- V$_{3}$Fe$_{4}$Zn [R$\bar{3}$m, no. 166]: r2SCAN meta-GGA magnetic polarization J 0.55 T, spin polarization at the Fermi level -18 %
- EuPdSb [Pnma, no. 62]: r2SCAN meta-GGA zz component of the Eu electric-field-gradient tensor in its principal axis system -2.00 ×10²¹ V/m², (V$_{xx}$ − V$_{yy}$)/V$_{zz}$ at the Eu site 0.91, magnitude of C$_{Q}$(Eu) 43.6 MHz, highest Eu NQR frequency 11.7 MHz, zz component of the Pd electric-field-gradient tensor in its principal axis system 3.71 ×10²¹ V/m², (V$_{xx}$ − V$_{yy}$)/V$_{zz}$ at the Pd site 0.40
- Hf3VGa2N2 [P3m1]: r2SCAN meta-GGA d(log moment)/d(log volume) 1.93, incompressibility K 164 GPa
- V$_{3}$AuC$_{2}$ [P6$_{3}$/mmc, no. 194]: r2SCAN meta-GGA average QTAIM atomic volume of V 8.6 Å3, average QTAIM atomic volume of Au 20.9 Å3, average QTAIM atomic volume of C 10.6 Å3
- Pd$_{5}$Ga$_{2}$Sn [I4/mcm, no. 140]: r2SCAN meta-GGA enthalpy of formation -0.57 eV atom⁻¹
- CsDySnBr6 [P312]: r2SCAN+rVV10 DOS effective mass m$_{d}$* of the conduction band 2.0 m₀, N$_{c}$ at 300 K 7.2e+19 cm⁻³, CB1–CB2 separation 0.21 eV, effective hole mass 5.4 m₀, density-of-states mass m$_{d}$* for holes 6.1 m₀, effective density of states in the valence band at 300 K 3.8e+20 cm⁻³
- Mo$_{2}$CoNi [Pmmm, no. 47]: r2SCAN meta-GGA reflectivity (450 nm) 61 %, reflectivity (550 nm) 61 %, reflectivity (633 nm) 62 %, reflectivity (650 nm) 63 %
- KMo(BO$_{3}$)$_{2}$ [R$\bar{3}$, no. 148]: r2SCAN+U average volume per atom 12.4 Å^3/atom